TaRuTe4 (Pmn21), r2SCAN structure, axes a < b < c by PBEsol + Boltzmann transport with a constant mean free path (remark: not checked against measurements; without dispersion, so weakly bound layers or chains may lie too far apart) -> transverse Lorentz-force magnetoresistance Δρ/ρ (mean over three axes, B × MFP = 100 T nm) 2.6 %, transverse Lorentz-force magnetoresistance Δρ/ρ (mean over three axes, B × MFP = 1000 T nm) 88 %, ordinary (orbital) longitudinal magnetoresistance averaged over three axes at a field–mean-free-path product of 100 T nm 1.2 %, ordinary (orbital) longitudinal magnetoresistance averaged over three axes at a field–mean-free-path product of 1000 T nm 20 %
LuNi$_4$As$_2$ (P4$_2$/mnm), DFT-r2SCAN optimised crystal structure by LAK + Boltzmann transport with a constant mean free path (remark: not checked against measurements) -> transverse Lorentz-force magnetoresistance Δρ/ρ (mean over three axes, B × MFP = 100 T nm) 3.1 %, transverse Lorentz-force magnetoresistance Δρ/ρ (mean over three axes, B × MFP = 1000 T nm) 57 %, ordinary (orbital) longitudinal magnetoresistance averaged over three axes at a field–mean-free-path product of 100 T nm 1.5 %, ordinary (orbital) longitudinal magnetoresistance averaged over three axes at a field–mean-free-path product of 1000 T nm 21 %
WAl4 (Cm), r2SCAN structure, axes c < a < b by LAK + Boltzmann transport with a constant mean free path (remark: not checked against measurements) -> transverse Lorentz-force magnetoresistance Δρ/ρ (mean over three axes, B × MFP = 100 T nm) 1.2 %, transverse Lorentz-force magnetoresistance Δρ/ρ (mean over three axes, B × MFP = 1000 T nm) 40 %, ordinary (orbital) longitudinal magnetoresistance averaged over three axes at a field–mean-free-path product of 100 T nm 0.32 %, ordinary (orbital) longitudinal magnetoresistance averaged over three axes at a field–mean-free-path product of 1000 T nm 11 %
LiAuSn (P6$_3$/mmc), DFT-r2SCAN optimised crystal structure by r²SCAN + SOC + Boltzmann transport with a constant mean free path (remark: not checked against measurements) -> transverse Lorentz-force magnetoresistance Δρ/ρ (mean over three axes, B × MFP = 100 T nm) 2.1 %, transverse Lorentz-force magnetoresistance Δρ/ρ (mean over three axes, B × MFP = 1000 T nm) 49 %, ordinary (orbital) longitudinal magnetoresistance averaged over three axes at a field–mean-free-path product of 100 T nm 0.75 %, ordinary (orbital) longitudinal magnetoresistance averaged over three axes at a field–mean-free-path product of 1000 T nm 14 %
GaTa4Se8 (F-43m), r2SCAN structure by r²SCAN + Boltzmann transport with a constant mean free path (remark: not checked against measurements) -> transverse Lorentz-force magnetoresistance Δρ/ρ (mean over three axes, B × MFP = 100 T nm) 0.90 %, transverse Lorentz-force magnetoresistance Δρ/ρ (mean over three axes, B × MFP = 1000 T nm) 32 %, ordinary (orbital) longitudinal magnetoresistance averaged over three axes at a field–mean-free-path product of 100 T nm 0.20 %, ordinary (orbital) longitudinal magnetoresistance averaged over three axes at a field–mean-free-path product of 1000 T nm 3.0 %
monoclinic Nb$_6$C$_5$ (C2/m), r2SCAN cell and atomic positions, with b > a > c by r²SCAN + SOC + Boltzmann transport with a constant mean free path (remark: not checked against measurements) -> transverse Lorentz-force magnetoresistance Δρ/ρ (mean over three axes, B × MFP = 100 T nm) 2.1 %, transverse Lorentz-force magnetoresistance Δρ/ρ (mean over three axes, B × MFP = 1000 T nm) 70 %, ordinary (orbital) longitudinal magnetoresistance averaged over three axes at a field–mean-free-path product of 100 T nm 0.88 %, ordinary (orbital) longitudinal magnetoresistance averaged over three axes at a field–mean-free-path product of 1000 T nm 20 %
B2 MgAu (Pm$\bar{3}$m), DFT-r2SCAN optimised crystal structure by PBEsol + Boltzmann transport with a constant mean free path (remark: not checked against measurements) -> transverse Lorentz-force magnetoresistance Δρ/ρ (mean over three axes, B × MFP = 100 T nm) 0.55 %, transverse Lorentz-force magnetoresistance Δρ/ρ (mean over three axes, B × MFP = 1000 T nm) 19 %, ordinary (orbital) longitudinal magnetoresistance averaged over three axes at a field–mean-free-path product of 100 T nm 0.17 %, ordinary (orbital) longitudinal magnetoresistance averaged over three axes at a field–mean-free-path product of 1000 T nm 5.6 %
Zr5Al4 (P63/mcm), r2SCAN structure by r²SCAN + Boltzmann transport with a constant mean free path (remark: not checked against measurements) -> transverse Lorentz-force magnetoresistance Δρ/ρ (mean over three axes, B × MFP = 100 T nm) 3.3 %, transverse Lorentz-force magnetoresistance Δρ/ρ (mean over three axes, B × MFP = 1000 T nm) 51 %, ordinary (orbital) longitudinal magnetoresistance averaged over three axes at a field–mean-free-path product of 100 T nm 1.5 %, ordinary (orbital) longitudinal magnetoresistance averaged over three axes at a field–mean-free-path product of 1000 T nm 19 %
rock-salt LuBi (Fm-3m), r2SCAN structure by LAK + Boltzmann transport with a constant mean free path (remark: not checked against measurements; without dispersion, so weakly bound layers or chains may lie too far apart) -> transverse Lorentz-force magnetoresistance Δρ/ρ (mean over three axes, B × MFP = 100 T nm) 1.5 %, transverse Lorentz-force magnetoresistance Δρ/ρ (mean over three axes, B × MFP = 1000 T nm) 82 %, ordinary (orbital) longitudinal magnetoresistance averaged over three axes at a field–mean-free-path product of 100 T nm 0.10 %, ordinary (orbital) longitudinal magnetoresistance averaged over three axes at a field–mean-free-path product of 1000 T nm 2.3 %
VIr3 (Pm-3m), r2SCAN structure by HSE06 + Boltzmann transport with a constant mean free path (remark: not checked against measurements) -> transverse Lorentz-force magnetoresistance Δρ/ρ (mean over three axes, B × MFP = 100 T nm) 0.51 %, transverse Lorentz-force magnetoresistance Δρ/ρ (mean over three axes, B × MFP = 1000 T nm) 26 %, ordinary (orbital) longitudinal magnetoresistance averaged over three axes at a field–mean-free-path product of 100 T nm 0.079 %, ordinary (orbital) longitudinal magnetoresistance averaged over three axes at a field–mean-free-path product of 1000 T nm 2.1 %
LaSn$_2$ (Cmmm), after r2SCAN structural relaxation, unit cell with a < c < b by PBEsol + Boltzmann transport with a constant mean free path (remark: not checked against measurements) -> transverse Lorentz-force magnetoresistance Δρ/ρ (mean over three axes, B × MFP = 100 T nm) 2.8 %, transverse Lorentz-force magnetoresistance Δρ/ρ (mean over three axes, B × MFP = 1000 T nm) 56 %, ordinary (orbital) longitudinal magnetoresistance averaged over three axes at a field–mean-free-path product of 100 T nm 1.3 %, ordinary (orbital) longitudinal magnetoresistance averaged over three axes at a field–mean-free-path product of 1000 T nm 18 %
Na3Pt4Ge4 (I-43m), r2SCAN structure by HSE06 + Boltzmann transport with a constant mean free path (remark: not checked against measurements) -> transverse Lorentz-force magnetoresistance Δρ/ρ (mean over three axes, B × MFP = 100 T nm) 2.3 %, transverse Lorentz-force magnetoresistance Δρ/ρ (mean over three axes, B × MFP = 1000 T nm) 40 %, ordinary (orbital) longitudinal magnetoresistance averaged over three axes at a field–mean-free-path product of 100 T nm 1.2 %, ordinary (orbital) longitudinal magnetoresistance averaged over three axes at a field–mean-free-path product of 1000 T nm 20 %